Crystal; Space group; System; Theory; Remark; eQV_zz/h at the ¹⁷O nucleus [MHz]
monoclinic ZrO2; P21/c; F on O's site next to N on O's site, charge +1, spin 1/2, on the O site with 3 Zr at a mean 2.09 Å and the O site with 3 Zr at a mean 2.09 Å, about C1 symmetry, nucleus: O with 3 Zr at 2.04 to 2.18 Å, 2.73 Å from the atom with the most spin; r²SCAN on HSE06 geometries; "this charge is never the stable one; the sign means little, as η is near 1"; -0.71